{"formula": "O interstitial near the amorphous Al2O3/amorphous InGa3Zn2O8 interface", "case": "0.9 Å into the amorphous InGa3Zn2O8 from interface 2, bonded to 1 Al + 1 In + 1 O at charge +2, bonded to 1 Ga + 1 In + 1 Zn at charge -2", "xc": "HISS", "remark": "one site in one model; a metastable level in HSE06; not converged with the cell's size; the same calculation in HSE06 missed its lab check", "thermodynamic transition level ε(+2/+1) relative to the valence band maximum of amorphous InGa3Zn2O8 [eV]": 1.56}